crystal  space group  system  theory  remark  result
InAlS$_{3}$  Cmc2$_{1}$, #36  -  HSE06+D3(BJ)  -  V/N 21 Å^3/atom
LiAgCu  P3m1, #156  -  r2SCAN+D3(BJ)  -  formation energy 0.0 eV atom⁻¹
TaAlCu$_{4}$  F$\bar{4}$3m, #216  -  HISS  -  V/N 13 Å^3/atom
ZrAuAl  F$\bar{4}$3m, #216  under biaxial strain of +1% in the (001) plane  DFT-r2SCAN  -  density 8.326 g/cm³; average nearest-neighbor distance 2.733 Å; minimum distance from Au to its nearest neighbors 2.733 Å; maximum first-shell Au–neighbour separation r$_{max}$ 2.733 Å; strain along the (001) plane normal -0.956 %
Rb$_{2}$PdO$_{2}$  Cmc2$_{1}$, #36  keeping the K$_{2}$PdO$_{2}$ lattice  r2SCAN0  -  calculated minimum direct band gap 4.362 eV
CsNa$_{2}$Bi  Pmmn, #59  -  MACE-MPA-0 (machine-learned potential)  without LO-TO splitting  highest-frequency Γ mode without LO–TO splitting 171 cm-1
ScGa4AlAs6  P3m1  -  DFT-PBEsol  -  V/N 23 Å^3/atom
CoNiAg$_{4}$  P4/mmm, #123  -  DFT-r2SCAN  -  formation energy 0.3 eV atom⁻¹